Calculated properties

crystal, symmetry, case, theory, remark, ΔEf [eV/atom], measured
ZnTe, F-43m, -, PBE+D3(BJ), doubtful: it includes the strain energy of another functional's geometry, -0.4, "formation enthalpy -120 kJ/mol (zincblende (B3), 298 K)"
Li2RhPtGa4 intermetallic, R-3m, -, DFT (PBE), -, -0.6, -
Pb2SbAs3O12, P312, -, SevenNet-l3i5 (machine-learned potential), -, -1.3, -
Au4Al5Ga3, P-43m, -, DFT (r2SCAN), -, -0.4, -
In3Ga3As2Sb4, Cm, -, MACE-MPA-0+D3(BJ) (machine-learned potential), -, -0.1, -
Cd3F2Br3Cl, Fmm2, -, PET-MAD-S 1.6 (machine-learned potential), -, -1.5, -
indium aluminum gallium sulfide In2AlGaS6, R3, -, DFT (PBE), -, -0.6, -
Sn3S4Se2, Cm, -, PET-OMAD-S+D3(BJ) (machine-learned potential), -, -0.5, -
ordered Sn0.2Ge0.1Si0.7, Cm, -, AM05, doubtful: it includes the strain energy of another functional's geometry, 0.1, -
cesium lithium gold sulfide CsLi2AuS2, C2/m, -, DFT (LDA), doubtful: it includes the strain energy of another functional's geometry, -0.9, -
In3Sb3SeS5Te3, -, freestanding sheet, PBE+D3, doubtful: it includes the strain energy of another functional's geometry, -0.3, -
Pt2STe2Se, P3m1, -, DFT (LDA), -, -0.4, -
Li4TaNb3O12, R3, -, SevenNet-l3i5+D3(BJ) (machine-learned potential), -, -2.6, -
Mg3PAs, Cmme, -, DFT (r2SCAN), doubtful: it includes the strain energy of another functional's geometry, -0.6, -
GeLu2TiO6, R3, -, MACE-MPA-0 (machine-learned potential), -, -3.1, -
Nb2Mo2Se3S3, Pm, -, DFT (PBE), -, -0.8, -